Calculated properties

Zn adatom on Os(0001) by PBEsol (remark: the same calculation in r2SCAN+rVV10 missed its lab check on barriers) -> hopping barrier along the easiest diffusion direction 0.131 eV
a single In adatom on bare TaC(100) by r²SCAN+rVV10 (remark: this method missed its lab check on barriers) -> hopping barrier along the easiest diffusion direction 0.191 eV
isolated Mn adatom on monolayer MoS2 under 3% biaxial tensile strain by PBEsol (remark: the same calculation in r2SCAN+rVV10 missed its lab check on barriers; functionals disagree on its spin) -> hopping barrier along the easiest diffusion direction 0.735 eV
a single Pt adatom on monolayer 1T-PtS2 by HSE06//r²SCAN+rVV10 (remark: the same calculation in r2SCAN+rVV10 missed its lab check on barriers) -> hopping barrier along the easiest diffusion direction 0.220 eV
Sn adatom on Cu(100) by RPBE (remark: the same calculation in r2SCAN+rVV10 missed its lab check on barriers) -> hopping barrier along the easiest diffusion direction 0.429 eV, E_exch, barrier for swapping with a top-layer atom 0.705 eV
a single Cr adatom on 4H-SiC(0001), with one H on each top Si atom by PBEsol (remark: the same calculation in r2SCAN+rVV10 missed its lab check on barriers) -> hopping barrier along the easiest diffusion direction 0.112 eV
a single Co adatom on two layers of pseudomorphic Ta on Mo(110) by PBEsol (remark: not checked against measurements; functionals disagree on its spin; the added element's arrangement is assumed) -> hopping barrier along the easiest diffusion direction 0.555 eV
Ni adatom on single-layer 1T-SnS2 by r²SCAN+rVV10 (remark: this method missed its lab check on barriers; may depend on the cell and k-mesh) -> hopping barrier along the easiest diffusion direction 1.612 eV
Sb adatom on single-layer 1T-HfS2 by PBEsol (remark: the same calculation in r2SCAN+rVV10 missed its lab check on barriers; assumes that the spin changes freely along the path) -> hopping barrier along the easiest diffusion direction 0.359 eV
S/GaN(10-10) (single adatom, bare surface) by PBEsol (remark: the same calculation in r2SCAN+rVV10 missed its lab check on barriers; assumes that the spin changes freely along the path) -> hopping barrier along the easiest diffusion direction 1.717 eV
In adatom on clean wz-ZnO(10-10), single-adatom limit by r²SCAN+rVV10 (remark: this method missed its lab check on barriers; may depend on the cell and k-mesh) -> hopping barrier along the easiest diffusion direction 0.267 eV, activation energy for adatom hopping in the second easiest direction 1.219 eV
one Pt adatom on strained Ag(111) (ε_xx = ε_yy = +1.5%) by r²SCAN+rVV10 (remark: not checked against measurements) -> hopping barrier along the easiest diffusion direction 0.060 eV
Pt adatom on Nb(100) by r²SCAN+rVV10 (remark: this method missed its lab check on barriers) -> hopping barrier along the easiest diffusion direction 1.357 eV, E_exch, barrier for swapping with a top-layer atom 1.320 eV
a single B adatom on bare TiN(111), ending in Ti by RPBE (remark: the same calculation in r2SCAN+rVV10 missed its lab check on barriers; the program warned about an electronic state; the slab's magnetism may be an artefact) -> hopping barrier along the easiest diffusion direction 0.773 eV
C adatom on Al(100) by RPBE (remark: the same calculation in r2SCAN+rVV10 missed its lab check on barriers) -> hopping barrier along the easiest diffusion direction 0.649 eV
H adatom on bare WC(0001), W-terminated by rev-vdW-DF2 (remark: the same calculation in r2SCAN+rVV10 missed its lab check on barriers) -> hopping barrier along the easiest diffusion direction 0.359 eV
a single Fe adatom on Ti(0001) by PBEsol (remark: the same calculation in r2SCAN+rVV10 missed its lab check on barriers; the program warned about an electronic state; functionals disagree on its spin) -> hopping barrier along the easiest diffusion direction 0.298 eV
Pb adatom on Au(111) by RPBE (remark: the same calculation in r2SCAN+rVV10 missed its lab check on barriers) -> hopping barrier along the easiest diffusion direction 0.073 eV
isolated Bi adatom on H-passivated Si(111) with one H per top-layer Si atom by PBEsol (remark: the same calculation in r2SCAN+rVV10 missed its lab check on barriers; it has partly or wholly broken a bond of the surface) -> hopping barrier along the easiest diffusion direction 1.044 eV
single Zn adatom on clean Ge(100)-p(2×2) with buckled dimers by HSE06//r²SCAN+rVV10 (remark: the same calculation in r2SCAN+rVV10 missed its lab check on barriers) -> hopping barrier along the easiest diffusion direction 0.466 eV, activation energy for adatom hopping in the second easiest direction 0.629 eV
Cr_1 on bare monoclinic ZrO2(-111) by rev-vdW-DF2 (remark: the same calculation in r2SCAN+rVV10 missed its lab check on barriers; assumes that the spin changes freely along the path) -> hopping barrier along the easiest diffusion direction 0.873 eV
Fe adatom on single-layer 1T-ZrS2 by HSE06//r²SCAN+rVV10 (remark: the same calculation in r2SCAN+rVV10 missed its lab check on barriers; the program warned about an electronic state; may depend on the cell and k-mesh; assumes that the spin changes freely along the path) -> hopping barrier along the easiest diffusion direction 0.838 eV
single Co adatom on Ga-substituted Ru(0001) (Ga in 1/4 of the top layer) by PBEsol (remark: not checked against measurements; a lower route may have been missed; the added element's arrangement is assumed) -> hopping barrier along the easiest diffusion direction 0.630 eV
Ti adatom on Pd(100) by r²SCAN+rVV10 (remark: this method missed its lab check on barriers; the adatom is metastable, as it's lower once it enters or rearranges the surface; the slab's magnetism may be an artefact) -> hopping barrier along the easiest diffusion direction 1.344 eV, E_exch, barrier for swapping with a top-layer atom 0.384 eV
one Ru adatom on 0.25 ML N/Pt(111) by r²SCAN+rVV10 (remark: not checked against measurements; the adatom is metastable, as it's lower once it enters or rearranges the surface; it may sink or react before it hops; the added element's arrangement is assumed) -> hopping barrier along the easiest diffusion direction 0.728 eV
one Mn adatom on strained Ir(111) (ε_xx = ε_yy = +1.5%) by r²SCAN+rVV10 (remark: not checked against measurements) -> hopping barrier along the easiest diffusion direction 0.199 eV
isolated Na atom adsorbed on bare α-SiO2(0001) terminated by Si–O–Si siloxane bridges by PBEsol (remark: the same calculation in r2SCAN+rVV10 missed its lab check on barriers; the search for paths was incomplete; a saddle lies slightly off the traced path) -> hopping barrier along the easiest diffusion direction 0.154 eV, activation energy for adatom hopping in the second easiest direction 0.154 eV
Al adatom on V(110) by PBEsol (remark: the same calculation in r2SCAN+rVV10 missed its lab check on barriers) -> hopping barrier along the easiest diffusion direction 0.066 eV
single Y adatom on one-layer MoTe2 by r²SCAN+rVV10 (remark: this method missed its lab check on barriers) -> hopping barrier along the easiest diffusion direction 0.399 eV
Al_1 on bare monoclinic HfO2(-111) by rev-vdW-DF2 (remark: the same calculation in r2SCAN+rVV10 missed its lab check on barriers) -> hopping barrier along the easiest diffusion direction 0.794 eV, activation energy for adatom hopping in the second easiest direction 0.986 eV
a single Bi adatom on Rh(111) by RPBE (remark: the same calculation in r2SCAN+rVV10 missed its lab check on barriers) -> hopping barrier along the easiest diffusion direction 0.158 eV
P/AlN(10-10) (single adatom, bare surface) by rev-vdW-DF2 (remark: the same calculation in r2SCAN+rVV10 missed its lab check on barriers) -> hopping barrier along the easiest diffusion direction 1.191 eV, activation energy for adatom hopping in the second easiest direction 2.060 eV